{"compound": "Ag2CdSiTe2Se2", "space_group": "Fmm2, #42", "method": "r2SCAN+rVV10", "V/N [Å3/atom]": 28.1}